With r2SCAN meta-GGA, we obtain for an In atom (neighbours O at 2.04, 2.06, 2.09, 2.17 and 2.54 Å; nearest metal Ga at 3.10 Å; 2.18 Å from the defect) at an O vacancy (charge +2; the missing O was bonded to 4 In; nearest metals In at 2.1 Å, In at 2.2 Å, In at 2.4 Å, In at 2.7 Å and In at 3.2 Å) in amorphous InGaO_x (In/Ga = 2/1) (remark: such values missed their lab check, which had only other elements; a learned potential made the glass; the sign means little, as η is near 1) a ¹¹⁵In nuclear quadrupole coupling constant (C_Q) of 265 MHz and an electric-field-gradient (EFG) asymmetry η of 0.91.
Calculations on an In atom (bonded to 5 O at 2.09 to 2.15 Å) in amorphous InZnO_x (In/Zn = 2/1) (defect-free, melt-quenched sample 6) with r²SCAN with semicore states (remark: such values missed their lab check, which had only other elements; a learned potential made the glass) yield a ¹¹⁵In nuclear quadrupole coupling constant (C_Q) of 152 MHz.
Calculations on an In atom (with a share of the trapped electrons; neighbours O at 2.17, 2.21, 2.28, 2.29 and 2.33 Å; nearest metal In at 2.84 Å; 3.04 Å from the defect) at interstitial H (charge -1; as a hydroxyl; nearest metals Zn at 2.5 Å, In at 2.7 Å, In at 2.8 Å, In at 3.0 Å and Zn at 3.1 Å) in a-In–Ga–Zn–O with cation ratio In:Ga:Zn = 2:1:2 with HSE06 on r²SCAN geometries (remark: such values missed their lab check, which had only other elements; a learned potential made the glass; metals trap two of the electrons, and in HSE06 such forms are almost never as stable as charge +1; includes a lasting rearrangement of the glass) yield a ¹¹⁵In nuclear quadrupole coupling constant (C_Q) of -111 MHz and an electric-field-gradient (EFG) asymmetry η of 0.45.
With LAK on r²SCAN geometries, we obtain for an In atom (bonded to 5 O; 3.11 Å from the defect) at interstitial H (charge -1; as a hydroxyl; nearest metals Zn at 2.5 Å, In at 2.8 Å, Zn at 2.9 Å, Zn at 3.1 Å and In at 3.1 Å) in amorphous InZnO_x (In/Zn = 1/2) (remark: such values missed their lab check, which had only other elements; a learned potential made the glass; it may ionize in a larger cell; metals trap two of the electrons, and in HSE06 such forms are almost never as stable as charge +1) a ¹¹⁵In nuclear quadrupole coupling constant (C_Q) of 80 MHz.
With r2SCAN meta-GGA, we obtain for an In atom (bonded to 5 O; 3.79 Å from the defect) at an O vacancy holding one H (charge -1; as H on metal; the missing O was bonded to 4 In; nearest metals In at 2.0 Å, In at 2.2 Å, In at 2.3 Å, In at 2.4 Å and Zn at 3.3 Å) in amorphous In-Zn oxide (In:Zn = 5:1) (remark: such values missed their lab check, which had only other elements; a learned potential made the glass; it may ionize in a larger cell; metals trap two of the electrons, and in HSE06 such forms are almost never as stable as charge +1) a ¹¹⁵In nuclear quadrupole coupling constant (C_Q) of -116 MHz and an electric-field-gradient (EFG) asymmetry η of 0.10.
With LAK on r²SCAN geometries, we obtain for an In atom (bonded to 5 O; to 6 O without the defect; 2.32 Å from the defect) at an O vacancy (charge +2; the missing O was bonded to 2 In and 2 Zn; nearest metals Zn at 2.1 Å, Zn at 2.2 Å, In at 2.3 Å, In at 2.8 Å and In at 3.3 Å) in amorphous In-Zn oxide (In:Zn = 1:1) (remark: such values missed their lab check, which had only other elements; a learned potential made the glass) a ¹¹⁵In nuclear quadrupole coupling constant (C_Q) of 140 MHz.
Calculations on an In atom (bonded to 6 O at 2.10 to 2.37 Å) in a-In–Ga–Zn–O with cation ratio In:Ga:Zn = 5:1:6 (defect-free, melt-quenched sample 5) with r²SCAN with semicore states (remark: such values missed their lab check, which had only other elements; a learned potential made the glass) yield a ¹¹⁵In nuclear quadrupole coupling constant (C_Q) of -145 MHz.
Calculations on an In atom (bonded to 5 O; 2.77 Å from the defect) at an O vacancy (charge +2; the missing O was bonded to 2 In and 1 Ga; nearest metals In at 2.3 Å, Ga at 2.6 Å, In at 2.8 Å, Zn at 3.0 Å and In at 3.8 Å) in a-In–Ga–Zn–O with cation ratio In:Ga:Zn = 4:1:1 with r2SCAN meta-GGA (remark: such values missed their lab check, which had only other elements; a learned potential made the glass) yield a ¹¹⁵In nuclear quadrupole coupling constant (C_Q) of 457 MHz and an electric-field-gradient (EFG) asymmetry η of 0.24.
With LAK on r²SCAN geometries, we obtain for an In atom (bonded to 5 O; 3.92 Å from the defect) at interstitial H (charge -1; as H on metal; nearest metals In at 1.8 Å, In at 1.9 Å, Zn at 2.8 Å, Ga at 2.9 Å and Zn at 3.2 Å) in amorphous In-Ga-Zn oxide (In:Ga:Zn = 5:1:3) (remark: such values missed their lab check, which had only other elements; a learned potential made the glass; usually not the lowest form at this charge; the sign means little, as η is near 1) a ¹¹⁵In nuclear quadrupole coupling constant (C_Q) of -251 MHz.
With r2SCAN meta-GGA, we obtain for an In atom (bonded to 5 O and 1 H; to 6 O without the defect; 2.23 Å from the defect) at an O vacancy holding one H (charge +1; as H on metal; the missing O was bonded to 3 In and 1 Ga; nearest metals In at 2.1 Å, In at 2.3 Å, In at 2.3 Å, Ga at 2.4 Å and Ga at 3.7 Å) in a-In–Ga–Zn–O with cation ratio In:Ga:Zn = 3:2:1 (remark: such values missed their lab check, which had only other elements; a learned potential made the glass; the sign means little, as η is near 1) a ¹¹⁵In nuclear quadrupole coupling constant (C_Q) of 287 MHz and an electric-field-gradient (EFG) asymmetry η of 0.95.
With LAK on r²SCAN geometries, we obtain for an In atom (bonded to 5 O; 3.75 Å from the defect) at interstitial H (charge +1; as a hydroxyl; nearest metals In at 2.6 Å, In at 2.6 Å, Zn at 2.7 Å, In at 2.8 Å and In at 3.3 Å) in a-In–Ga–Zn–O with cation ratio In:Ga:Zn = 10:1:1 (remark: such values missed their lab check, which had only other elements; a learned potential made the glass) a ¹¹⁵In nuclear quadrupole coupling constant (C_Q) of 110 MHz.
With r²SCAN with semicore states, we obtain for an In atom (bonded to 6 O at 2.08 to 2.54 Å) in a-In–Ga–Zn–O with cation ratio In:Ga:Zn = 2:3:1 (defect-free, melt-quenched sample 7) (remark: such values missed their lab check, which had only other elements; a learned potential made the glass) a ¹¹⁵In nuclear quadrupole coupling constant (C_Q) of 316 MHz.